DFT results

## HfNbO₄ (P4̄m2), under an applied pressure of 20 GPa
PBE results
electronic DOS in a window of about ±0.2 eV centered on the Fermi energy: 0.655 states/eV per atom